{"compound": "Y₀.₇₅La₀.₂₅VO₃", "space_group": "P2₁/c, monoclinic", "system": "random alloy", "method": "r2SCAN+U", "volume [Å^3/atom]": 12}
{"compound": "Ga₀.₃₇₅B₀.₆₂₅N", "space_group": "P6₃/mmc, hexagonal", "system": "random alloy", "method": "HSE06", "remark": "The cell didn't keep the structure that is given, since its atoms moved up to 1.1 Å from their sites, so its values are those of a distorted form", "computed band gap [eV]": 4.2}
{"compound": "lithiowodginite (LiTa₃O₈)", "system": "Ta-on-Li antisite", "method": "r2SCAN with HSE06 band edges", "remark": "further charges may be stable", "ZPL for capture of a valence-band hole (initial charge state +3) [eV]": 4.00, "Franck–Condon shift for hole capture at charge +3 [eV]": 0.63, "average phonon energy for hole capture in charge state +3 [meV]": 85, "S (Huang–Rhys, lower bound) for h⁺ capture at q = +3": 7.3, "classical barrier height Eb for nonradiative h⁺ capture at q = +3 [eV]": 4.54, "PL band maximum ħω_max for radiative capture of a VBM hole in charge state +3 [eV]": 3.37}
{"compound": "SrMo₃O₆(PO₄)₂", "space_group": "P2₁/m, monoclinic", "system": "(1 0 0)-oriented surface, Sr-terminated, with O beneath, from the bulk band edges", "method": "r2SCAN+U", "EA [eV]": 2.6}
{"compound": "monoclinic hafnia", "system": "Mo hopping between interstitial positions, q = +2, unpaired electrons: 2", "method": "RPA+ on r2SCAN's orbitals", "remark": "this method missed its lab check", "energy barrier to migration along [1 0 1] [eV]": 2.99}
{"compound": "CaAg₂O₄", "space_group": "I4₁/a, tetragonal", "method": "r2SCAN with HSE06 band edges", "remark": "only lower bounds", "p-type doping limit above the VBM [eV]": 0.40, "n-type doping limit (E_CBM − EF) [eV]": -1.24}
{"compound": "K₃BAs₂", "space_group": "C2/c, monoclinic", "system": "(1 1 0)-oriented surface, KAs-terminated, with K beneath, from the bulk band edges", "method": "r2SCAN+rVV10", "VBM depth below vacuum [eV]": 3.2}
{"compound": "GeO2", "space_group": "P42/mnm", "system": "Mo migration by the interstitial mechanism, rutile, charge +2, unpaired electrons: 2", "method": "r²SCAN", "migration energy (Em) parallel to [0 0 1] [eV]": 1.86, "Em (3D, upper bound) [eV]": 2.32}
{"compound": "hexagonal boron nitride", "system": "interstitial As atom", "method": "DD-RSH-CAM", "remark": "further charges may be stable", "zero-phonon line for electron capture in charge state +1 [eV]": 3.77, "reorganization energy for electron capture by the q = +1 defect [eV]": 0.62, "PL band maximum ħω_max for radiative capture of a CBM electron in charge state +1 [eV]": 3.15, "emission linewidth at room temperature for electron capture by the +1 charge state [eV]": 0.58}
{"compound": "alpha-lead(II) oxide", "space_group": "P4/nmm, tetragonal", "system": "O interstitial", "method": "HSE06", "remark": "further charges may be stable", "(-2/0) charge transition level above the VBM [eV]": 1.41, "(-2/0) charge transition level below the CBM [eV]": 0.55}
{"compound": "Ca₃Mg₂Cu₂As₄", "space_group": "P3̄m1, trigonal", "system": "(101̄1)-oriented surface, As-terminated, with Ca beneath, from the bulk band edges", "method": "HSE06", "EA [eV]": 2.9}
{"compound": "Sc₁.₂₅Hf₃.₇₅Ge₄", "space_group": "Pnma, orthorhombic", "system": "random alloy", "method": "r²SCAN", "volume [Å^3/atom]": 19}
{"compound": "3R-MoS2", "space_group": "R3m", "system": "S migration by the interstitial mechanism, path: the easiest", "method": "HSE06 on a learned potential's paths", "E_mig [eV]": 0.12}
{"compound": "Na₃LiP₂O₇", "space_group": "C222₁, orthorhombic", "system": "(0 0 1)-oriented surface, terminated by half a layer of Na, with O beneath, from the bulk band edges", "method": "HSE06", "EA [eV]": 0.2}
{"compound": "TmRhGe", "space_group": "Pnma, orthorhombic", "system": "(1 0 0)-oriented surface, terminated by half a layer of Tm, with Rh beneath", "method": "r²SCAN", "workfunction [eV]": 3.6}
{"compound": "sillimanite (Al₂SiO₅)", "system": "Mg replacing Al, site 4a: 0 0 0", "method": "r2SCAN with HSE06 band edges", "remark": "further charges may be stable", "N_unpaired (q = 0)": 1, "N_unpaired (q = -1)": 0.00}